CdZnTe2 (P3m1), +0.8% uniaxial strain parallel to [1-100] by HSE06@PBE => theoretical bandgap 1.5 eV
WMoS2Se2 (Pm), (001)-plane biaxial strain: -4.5% by PBE+D3(BJ) => lowest ω_opt(Γ) (< 0 if imaginary) 136.8 1/cm
beryllium monoxide (BeO) (P4_2/mnm), (001)-plane biaxial strain: -2% by DFT-r2SCAN => theoretical bandgap 8.3 eV [experiment: unstrained BeO (P63mc): band gap = 10.6 eV]
Pb2In2O5 (Ima2) by SevenNet-0+D3(BJ) (machine-learned potential) => bulk elastic modulus 74 GPa